Computed values

According to DFT (PBEsol), NiAgAl2 in R3m ((0001)-plane biaxial strain: -1.5%) has a calculated bandgap energy of 0.00 eV.
At the GW (G0W0@PBE) level, In2ScAlN4 in P3m1 shows a calculated bandgap energy of 1.51 eV.